DFT results

Compound	Space group	Case	Functional	Remark	Result
InGaZnO4	P2/m, monoclinic	N replacing O (N_O), cation-ordered structure, O site coordinated by 3 In + 1 Zn, average distance 2.12 Å, total magnetic moment 1 μB for q = +4 and 2 μB for q = +3, metastable configuration for q = +3	HSE06	it has rearranged away from the named sites; one charge is never the lowest (negative U); an unsure charge correction; from an extrapolated curve; such values missed their lab check	E(q = +3, Req of q = +4) − E(q = +3, Req of q = +3) 0.79 eV; mean number of phonons emitted (Huang–Rhys factor) on relaxing in charge state +3 from the charge +4 geometry 35
α-cristobalite SiO2(101) at a single-silanol coverage of 4.9 groups/nm²	-	etch step (*O)3Si(SH) + HCl(g) → (*O)2SiCl(SH) + *OH (HCl breaking the Si-O back bond), 1.63 nm² supercell	transition-state theory on rev-vdW-DF2//r2SCAN+rVV10	r2SCAN+rVV10 missed its lab check on barriers	log₁₀[r(1 Torr, 25 °C)/s⁻¹] for reaction from the gas phase (r per free site) -21.3; log₁₀[r(1 Torr, 250 °C)/s⁻¹] for reaction from the gas phase (r per free site) -11.1; log₁₀[r(1 Torr, 600 °C)/s⁻¹] for reaction from the gas phase (r per free site) -5.7; log₁₀[k(25 °C)/s⁻¹] for reaction from the adsorbed complex -16.5; log₁₀[k(250 °C)/s⁻¹] for reaction from the adsorbed complex -4.0; log₁₀[k(600 °C)/s⁻¹] for reaction from the adsorbed complex 2.6